Simulation summary

Q: What does HSE06 give for Ba2UF8 in I4/mmm?
A: The sizes of the largest moments within atomic spheres (U) is 1.71 μB.

Task: estimate the r2SCAN result for cubic AuSb2 in Pa-3, No. 205.
Answer: shear modulus 29.6 GPa, Young's modulus 79.2 GPa, Poisson ratio 0.34, density 9.58 g/cm³, hydrostatic bulk modulus 81.5 GPa and universal anisotropy index 0.23
Experiment gives AuSb2 (Pa-3) a density of 9.91 g/cm³ (aurostibite, from X-ray cell).